Simulation summary

| Crystal | Case | Theory | Remark | Result |
|---|---|---|---|---|
| α-cristobalite SiO2(101) with a single-silanol density of 4.9 nm⁻² | reaction O-AlBr2* + H2O → O-AlBr(OH)* + HBr (co-reactant's ligand exchange; following O-H* + AlBr3 → O-AlBr2* + HBr; the grafted Al is bonded to one O and one OH of the surface), cell area 1.63 nm² | HSE06-D3(BJ)//r2SCAN+rVV10 with a CCSD(T) cluster correction | not checked against measurements; includes a rearrangement of the surface | adsorption energy before reaction (negative if bound) -1.02 eV |
| otherwise hydrogen-covered silicon (001)-(2×1) surface with SB steps in the rebonded configuration | reaction C2H4(g) → C2H4* (addition to dangling bonds; one C atom bonds to each site) at the two atoms of the upper terrace's last dimer (bare Si and bare Si), 4.73 nm² supercell | rev-vdW-DF2//r2SCAN+rVV10 | not checked against measurements | adsorption energy before reaction (negative if bound) -0.47 eV; reaction energy (from the separated reactants to the product) -2.15 eV |
| β-Si3N4(0001) with 6.0 NH2 and 6.0 NH per nm² | etch step (*N)2(*NH)Si(NH2) + HCl(g) → (*N)2(*NH)SiCl + NH3(g) (HCl replacing NH2), 1.50 nm² cell | rev-vdW-DF2//r2SCAN+rVV10 | not checked against measurements; a proton is already shared or passed in the adsorbed state | adsorption energy before reaction (negative if bound) -0.95 eV |
| H-covered Ge(111) with one adatom bound to each topmost Ge | etch step (*Ge)3Ge• + BCl3(g) → (*Ge)3GeCl + BCl2(g) (the dangling bond taking Cl from BCl3), cell area 1.25 nm² | HSE06-D3(BJ)//r2SCAN+rVV10 | not checked against measurements; a state is metallic, and so sensitive to the k-mesh; its electronic state is in doubt | adsorption energy before reaction (negative if bound) -0.61 eV |